First-principles data

Q: What does r2SCAN give for ML NbOBr2 (structure type: NbOI2) (at +4% strain along the halogen-bridged axis with the other axis held, relaxed from a polar start) (remark: not checked against measurements)?
A: The 2D stress along the metal-oxygen chain axis (positive if tensile) is 0.23 N/m and the 2D stress along the halogen-bridged axis (positive if tensile) is 2.62 N/m.